{"formula": "a-InGaO (In:Ga = 1:1)", "case": "Ga atom (bonded to 4 O; 3.22 Å from the defect) at interstitial H (charge -1; as H on metal; nearest metals In at 1.8 Å, In at 2.2 Å, In at 2.5 Å, Ga at 3.0 Å and Ga at 3.2 Å)", "xc": "r2SCAN meta-GGA", "remark": "not checked against measurements; a learned potential made the glass; usually not the lowest form at this charge; without the cell's charged background, about 0.2 eV higher per unit of positive charge; with the core hole its sign may differ", "initial-state ΔBE(Ga 1s) vs. the Ga mean in the defect-free film [eV]": -0.12, "defect-induced initial-state shift in the Ga 1s binding energy of the same atom [eV]": -0.03}
{"formula": "a-InGaO (In:Ga = 3:1)", "case": "O atom (of those within 4 Å) whose 1s level changes most at an O vacancy (charge +2)", "xc": "r2SCAN meta-GGA", "remark": "such values missed their lab check; a learned potential made the glass; some sites aren't minima in HSE06; some sites include a lasting rearrangement of the glass", "average magnitude of C_Q = e²qQ/h for ¹⁷O across 35 sites [MHz]": 3.69, "lower end of the range of ¹⁷O C_Q magnitudes across 35 sites [MHz]": 1.12, "max abs(C_Q) of ¹⁷O over 35 sites [MHz]": 6.10, "SD (1σ) of abs(C_Q) for ¹⁷O over 35 sites [MHz]": 1.34, "average absolute ¹⁷O quadrupole coupling constant C_Q for the 7 sites where O is bonded to 2 In and 1 Ga [MHz]": 4.71, "average absolute ¹⁷O quadrupole coupling constant C_Q for the 6 sites where O is bonded to 2 In and 2 Ga [MHz]": 3.28}
{"formula": "the aqueous cleavage of the Si-O bond of Si(OH)F2-OH by F⁻ with NH4⁺", "case": "3 further explicit waters, etchant at 1 mol/L, its parts already together, associative path", "xc": "DLPNO-CCSD(T)/CBS//B3LYP-D4 plus ωB97M-V/SMD solvation", "remark": "this method missed its lab check; the change with temperature is unreliable", "log10(k_Eyring/s⁻¹) per bond at 80 °C with 1 mol/L pre-associated etchant": 4.2}
{"formula": "GaN(10-10) terminated by one NH2 per top Ga and one H per top N, after NH2→Br substitution of 4.1 per nm²", "case": "A = 0.99 nm² per surface cell", "xc": "HSE06//r²SCAN+rVV10", "valence band edge of the top half of the slab, referenced to the vacuum level [eV]": -6.64, "LUMO level of the upper half of the slab relative to vacuum [eV]": -2.99}
{"formula": "hydroxylated monoclinic HfO2(-111), with 2.3 terminal OH and 2.3 bridging OH per nm²", "case": "N atom (bonded to C and W; one of 2 alike) of intact adsorbed W(NtBu)2(NMe2)2, coverage 0.57 per nm²", "xc": "r²SCAN ΔSCF on r²SCAN+rVV10 geometries", "remark": "its lab check passed, but had no case like this; at best metastable, as a reacted form is lower", "E_B(N 1s) (adsorbate-free surface E_vac = 0, calibrated to one experimental line) [eV]": 402.28}
{"formula": "Mg-doped Σ9 (221)[1-10] symmetric tilt grain boundary of fcc Ir", "case": "Ir substitutional site, 0.6 Å off the boundary plane, 1 solute/0.89 nm²", "xc": "r2SCAN meta-GGA", "remark": "this method missed its lab check", "segregation energy from substitutional solution in bulk iridium (negative when the solute is bound) [eV]": 0.44}
{"formula": "the gas-phase reaction LaCp2(iPr) → LaCp2 + iPr", "xc": "a collision-limit estimate on ωB97M(2)//PBE0-D3(BJ)", "remark": "not checked against measurements", "upper bound on log10(k∞/s⁻¹) at 200 °C": -5.4, "upper bound on log10(k∞/s⁻¹) at 300 °C": -0.8, "upper bound on log10(k∞/s⁻¹) at 400 °C": 2.4}
{"formula": "ordered Hf0.5Zr0.5O2", "sg": "Pc", "case": "substitutional Sb impurity at the Hf site (Sb_Hf), total magnetization (μB): 1 for q = 0, 0 for q = -1", "xc": "HSE06 hybrid DFT", "remark": "one charge is never the lowest (negative U); such values missed their lab check", "full width at half maximum of the emission band at 0 K for electron capture at charge 0 [eV]": 0.58}
{"formula": "W(NtBu)2(NMe2)2 adsorbed on hydroxylated β-Ga2O3(010), with 5.8 terminal OH and 5.8 bridging OH per nm²", "case": "molecular adsorption, coverage 0.49 nm⁻²", "xc": "rev-vdW-DF2//r²SCAN+rVV10", "remark": "not checked against measurements; at best metastable, as a reacted form is lower in r2SCAN+rVV10", "adsorption energy (negative if bound) [eV]": -1.14}
{"formula": "gaseous Te(NH2)", "case": "name: amidotellurium", "xc": "binary-encounter-Bethe (BEB) theory on G0W0 levels//ωB97X-D3(BJ)", "remark": "not checked against measurements", "total electron-impact ionization cross section at 10 eV [Å²]": 0.830, "total electron-impact ionization cross section at 12 eV [Å²]": 1.81, "total electron-impact ionization cross section at 15 eV [Å²]": 3.24, "total electron-impact ionization cross section at 20 eV [Å²]": 5.11, "total electron-impact ionization cross section at 30 eV [Å²]": 7.37, "total electron-impact ionization cross section at 50 eV [Å²]": 8.66}
{"formula": "amorphous In-Ga oxide (In:Ga = 1:5)", "case": "O atom (bonded to 2 In and 2 Ga; 2.68 Å from the defect) at an O vacancy holding two H (charge 0; as two H on metals; the missing O was bonded to 3 Ga; nearest metals Ga at 2.0 Å, Ga at 2.1 Å, Ga at 2.5 Å, Ga at 3.4 Å and In at 3.5 Å)", "xc": "r2SCAN meta-GGA", "remark": "such values missed their lab check; a learned potential made the glass", "¹⁷O NMR quadrupolar coupling parameter C_Q [MHz]": 2.49, "η_Q": 0.87}
{"formula": "the gas-phase dissociative electron attachment e⁻ + SbPhCl2 → SbPhCl⁻ + Cl", "xc": "CCSD(T)//ωB97X-D3(BJ)", "remark": "not checked against measurements", "thermochemical threshold E_th(0 K) [eV]": 1.63}
{"formula": "gaseous WF2(NH2)", "case": "name: amidodifluorotungsten", "xc": "G0W0@ωB97X-D3(BJ)//ωB97X-D3(BJ)", "remark": "not checked against measurements; a ground state's spin is unsure", "binding energy of occupied level 1 counted down from the HOMO, degenerate levels counted once [eV]": 7.3, "binding energy of occupied level 2 counted down from the HOMO, degenerate levels counted once [eV]": 7.9, "binding energy of occupied level 3 counted down from the HOMO, degenerate levels counted once [eV]": 8.2, "binding energy of occupied level 4 counted down from the HOMO, degenerate levels counted once [eV]": 11.2, "binding energy of occupied level 5 counted down from the HOMO, degenerate levels counted once [eV]": 14.7, "binding energy of occupied level 6 counted down from the HOMO, degenerate levels counted once [eV]": 15.4}
{"formula": "splitting of the germanium model compound Ge(GeH3)(OH)2-GeH3 at the Ge-Ge bond by the OH⁻ anion in water", "case": "microsolvated by 6 extra waters, 1 mol/L etchant, associative route", "xc": "ωB97M-V/SMD//B3LYP-D4", "remark": "this method missed its lab check", "electronic energy of the post-reaction complex with respect to the separated reactants [kJ/mol]": -68.3}
{"formula": "alpha-Al2O3", "sg": "R-3c", "case": "interstitial Pt, charge +1, spin 1/2, about C1 symmetry, nucleus: Al with 6 O at 1.84 to 2.01 Å, 4.0 Å from the atom with the most spin", "xc": "r²SCAN on HSE06 geometries", "²⁷Al quadrupolar coupling constant [MHz]": 2.28, "spin-up minus spin-down electron count in the atom's Voronoi cell [electrons]": 0.006}
{"formula": "slab model of the orthorhombic Pca21 HfO2 (100) surface (free-standing, 6 cation layers)", "case": "samarium substituted for hafnium in the outermost cation layer, 2 Sm and 1 oxygen vacancy per 51 Å² (1×2) cell, bare surfaces, polar axis along c", "xc": "r²SCAN+rVV10", "remark": "not checked against measurements; the doped film is only metastable; the k-mesh can miss a band edge; 4f levels left out", "depth of the valence band maximum below the vacuum level of the face near the dopants [eV]": 6.23, "E_vac − E_VBM at the far surface [eV]": 7.67, "χ (dopant-side surface) [eV]": 2.15, "electron affinity (E_vac − E_C), far face [eV]": 3.59, "calculated bandgap (counting any surface states) [eV]": 4.1}